Computed values

When Y3ScS8 (P1) is calculated with DFT-r2SCAN, the heat of formation is -1.97 eV atom⁻¹. When ordered Ga0.75In0.25As0.5Sb0.5 (#25) is calculated with mBEEF, the heat of formation is -0.25 eV atom⁻¹. We ran MACE-MPA-0+D3(BJ) (machine-learned potential) on K2TlBiI4Br2 (P1) and found that its heat of formation is -1.28 eV atom⁻¹. We ran r2SCAN-L on Al3CuPt2 (#164) and found that its heat of formation is -0.73 eV atom⁻¹.